First-principles data

transition-state theory on r²SCAN+rVV10 predicts that the reaction SiH3(NiPr2) → SiH2(NiPr2)* + H* (SiH3(NiPr2) = (diisopropylamino)silane) at a full inhibitor layer of (dimethylamino)trimethylsilane (bound by SiMe3(NMe2) → SiC5H14N* + ½ H2; 2.0 per nm²) on clean molybdenum (110) surface (at a gas pressure of 10 Pa, in a 1.54 nm² simulation cell) (remark: not checked against measurements; an upper limit; the inhibitors move aside, over an unknown barrier; with estimated vibrations) has a log10 of the reaction probability at 250 °C of 0.0.